DFT results

Calculations on Cu3Ni [I4/mmm] (same cell size and shape as Cu3Al) with r²SCAN yield a direction-averaged ρλ of 8.526 10⁻¹⁶ Ω m², an ab-plane ρ × λ of 8.833 10⁻¹⁶ Ω m² and a ρ0 × λ (∥ c) of 7.972 10⁻¹⁶ Ω m².